zinc blende GaAs, complex of interstitial H and Si on the Ga site, charge +1, spin 1/2, about C3v symmetry, nucleus: As with 4 Ga at 2.43 to 2.46 Å, 3.66 Å from the atom with the most spin, mean of 3 alike by r2SCAN on HSE06 geometries (remark: this charge is never the stable one; the isotropic part lacks core polarization; in a test radical the isotropic part was over 25% off the all-electron value) → ⁷⁵As isotropic hyperfine coupling constant a<sub>iso</sub> 45.9 MHz, ⁷⁵As anisotropic hyperfine constant b (A∥ = a + 2b) 6.45 MHz